According to DFT (r2SCAN), LiVO3·H2O in P21 has a formation energy from the elements of -1.9 eV/atom. According to DFT (r2SCAN), the BrClNb2O4 (010) surface in Pmn21, No. 31 has an ionisation energy I at the semilocal level of 7.82 eV and an electron affinity at the semilocal level of 5.73 eV.